Within DFT-HSE06, Ca4CdO5 (I4/m) is found to have a formation energy of -2.62 eV/atom.